Q: What does r²SCAN give for tetragonal Al₂TeSe₂ [I4₁md]?
A: The magnetic moment is 0.00 μB per atom.

Q: What does r²SCAN+rVV10 give for tetragonal Cu₃NbTe₄ [I-42m]?
A: The magnetic moment is 0.00 μB per atom.

Q: What does HSE06 give for monoclinic strontium gallate [P2₁/c]?
A: The magnetic moment is 0.00 μB per atom.

Q: What does r²SCAN+U give for MgCoAs2O7 [P1]?
A: The magnetic moment is 0.00 μB per atom.